DFT results

- the gas-phase dissociative ionization e⁻ + HfHCl → HfCl + H⁺ + 2 e⁻: CCSD(T)//ωB97X-D3(BJ) (remark: not checked against measurements) thermodynamic threshold energy at 0 K 16.41 eV
- rutile-phase TiO2 with 2 substitutional Te on the Ti sublattice per 8-formula-unit supercell, one quasi-random cell, stress-free, space group Cm: DFT (LDA) (remark: not checked against measurements) theoretical energy gap 1.18 eV
- initially unpassivated ruthenium (10-10) surface with oxygen adsorbed to an areal density of 4.4 atoms/nm², removal of one surface atom as Ru(g), 0.92 nm² cell: RPBE//r2SCAN+rVV10 (remark: not checked against measurements; an upper bound; r2SCAN+rVV10's magnetism here may be an artefact) energy cost of removal at the easiest site found, with any ligands abstracted from the surface 6.57 eV
- Si, Ga–Fe complex (Ga_Si–Fe_i), charge +1, spin 2, about Cs symmetry, nucleus: Si with 4 Si at 2.35 to 2.36 Å, 4.8 Å from the atom with the most spin, mean of 2 alike: DD-PBE0 on HSE06 geometries atomic spin population (Voronoi partitioning) 0.037 electrons